First-principles data

1. Cs3RbW2S8 in P-3m1: r2SCAN+rVV10 computed least direct gap 2.44 eV, computed band gap with spin-orbit coupling 2.41 eV
2. francium lead oxide Fr2PbO3 in Cmcm, no. 63: HSE06 computed least direct gap 2.62 eV, computed band gap with spin-orbit coupling 2.60 eV, computed least direct gap with spin-orbit coupling 2.61 eV
3. Sb3PoO9 in Cmcm, no. 63: HSE06 computed least direct gap 1.92 eV
4. sodium cerium neptunium selenide Na3CeNp2Se6 in C2/m, no. 12: r2SCAN+rVV10 computed least direct gap 0.67 eV, computed band gap with spin-orbit coupling 0.55 eV
5. chalcopyrite CdSnAs2 in I-42d: GW (G0W0 from HSE06) computed least direct gap 0.31 eV, quasiparticle weight at valence top 0.74, quasiparticle weight at conduction bottom 0.76 [experimental value: band gap 0.26 eV (chalcopyrite)]
6. Sr2Fe2OS2F2 in I4/mmm, no. 139: HSE06 computed least direct gap 3.05 eV
7. nickel iron selenide NiFe2Se4 in Cm, no. 8: HSE06 computed least direct gap 0.26 eV
8. Ni2GeF8 in C2/m, no. 12: HSE06 computed least direct gap 6.11 eV
9. C14H12CuN4O4 in C2/c, no. 15: HSE06 computed least direct gap 4.06 eV
10. C4H14ClErO9 in C2/c, no. 15: HSE06 (remark: 4f levels left out) computed least direct gap 6.97 eV
11. magnesium iron rhodium oxide MgFeRhO4 in P4_122, no. 91: HSE06 computed least direct gap 2.61 eV
12. potassium strontium arsenide KSrAs in Pnma, no. 62: HSE06 computed least direct gap 1.96 eV, computed band gap with spin-orbit coupling 1.95 eV
13. Pb(SCN)2 in C2/c, no. 15: HSE06 computed least direct gap 3.53 eV, computed band gap with spin-orbit coupling 2.96 eV, computed least direct gap with spin-orbit coupling 3.06 eV
14. NaCmSe2 in R-3m, no. 166: r2SCAN+rVV10 computed least direct gap 2.18 eV
15. cesium rubidium strontium fluoride CsRbSrF4 in I4mm, no. 107: HSE06 computed least direct gap 7.54 eV, computed band gap with spin-orbit coupling 7.53 eV
16. K2NpTe3 in C2/m: HSE06 computed least direct gap 1.80 eV
17. Hf2ON2 in C2, no. 5: HSE06 computed least direct gap 3.55 eV, computed band gap with spin-orbit coupling 3.51 eV, computed least direct gap with spin-orbit coupling 3.51 eV
18. thallium plutonium sulfide Tl2PuS3 in P2_1/m, no. 11: HSE06 computed least direct gap 1.03 eV
19. barium dysprosium uranium oxide Ba2DyUO6 in I4/m, no. 87: r2SCAN+U (remark: 4f levels left out) computed least direct gap 2.81 eV, computed band gap with spin-orbit coupling 2.55 eV
20. MgPo(BO3)2 in R-3, no. 148: HSE06 computed least direct gap 5.33 eV, computed band gap with spin-orbit coupling 3.81 eV, computed least direct gap with spin-orbit coupling 3.97 eV
21. RhSBr in F-43m, no. 216: HSE06 computed least direct gap 2.07 eV, computed band gap with spin-orbit coupling 2.01 eV
22. molysite (FeCl3) in R-3, no. 148: HSE06 computed least direct gap 2.95 eV
23. Ba2CmMoO6 in P-1, no. 2: HSE06 computed least direct gap 1.17 eV
24. VSb3(PO4)4 in Pm: HSE06 computed least direct gap 2.67 eV, computed band gap with spin-orbit coupling 2.59 eV